Computed values

Mg3P2O8 [Cmce, orthorhombic] / CAM-B3LYP / calculated direct gap Eg,dir: 10.91 eV
Tl3AsS3 [R3m, rhombohedral], +1.6% (0001) biaxial strain / vdW-DF-cx / calculated direct gap Eg,dir: 0.691 eV